Compound	Case	Theory	Remark	Result
clean Si(111)-2×2 with adatoms	band of the wag of BH2 bonded to Si (one mode per cell) at the reacting site after the step BH3(g) → BH2* + H* (at an adatom and the nearest rest atom (bare Si and bare Si)), 1.5 nm² cell	r²SCAN+rVV10	the product may have lower forms	harmonic normal-mode frequency 879 cm^-1; harmonic frequency with H replaced by D 698 cm^-1
hydroxylated α-cristobalite SiO₂(101) (single silanols, 4.9 OH/nm²)	band of the bend of OH bonded to two Hf (the higher in wavenumber of 2 such; one mode per cell) at the reacting site after the step Hf-O-H* + HfCl4 → Hf-O-HfCl3* + HCl (earlier: HfCl4 binds at O-H and loses Cl as HCl, then H2O replaces the grafted group's Cl with OH, releasing HCl (three times)), 1.6 nm² cell	rev-vdW-DF2	such values missed their lab check in r2SCAN+rVV10; the product may have lower forms	harmonic normal-mode frequency 776 cm^-1